Calculated properties

At the MACE-MPA-0 (machine-learned potential) level, CaCNSb [R3m] (at 1.5 GPa) (remark: without LO-TO splitting) shows a highest phonon wavenumber at q = 0 (without LO–TO splitting) of 1776 cm⁻¹.
According to GGA-PBEsol, manganese nickel titanium oxide (MnNi₂TiO₆) [R3] has a hole eff. mass (directional harmonic avg.) of 1.432 m_0 and a maximum site-projected spin moment of 2.359 μB.
At the r²SCAN level, CdZn2SeTe2 [Cm] (-2.4% biaxial strain in the (010) plane) shows a lattice parameter a of 13.99 Å, a b of 4.392 Å, a cell parameter along the c axis of 5.965 Å, a mass density of 5.766 g/cm³, a mean nearest-neighbour (NN) spacing of 2.534 Å and a d_min(Se–first shell) of 2.425 Å.
At the MACE-MPA-0 (machine-learned potential) level, RuWCN [Pmm2] shows a volume of 10 Å3/atom.
According to GGA-PBEsol, InGaPAs [P3m1] has a volume of 24 Å3/atom.
At the HSE03 level, SrAl2HfO6 [P4/mmm] shows a calculated band gap of 3.3 eV.
According to GGA-PBE, intermetallic AgInSn [Cm] (+1% (010) biaxial strain) has a lattice parameter a of 11.23 Å, a b of 4.202 Å, a cell parameter along the c axis of 3.160 Å, a mass density of 7.871 g/cm³, a mean nearest-neighbour (NN) spacing of 3.091 Å and a d_min(Ag–first shell) of 3.086 Å.
At the GGA-PBE level, thulium iron carbide (Tm₃Fe₁₃C₂) [P6/mmm] shows a ΔEf of -0.1 eV atom⁻¹.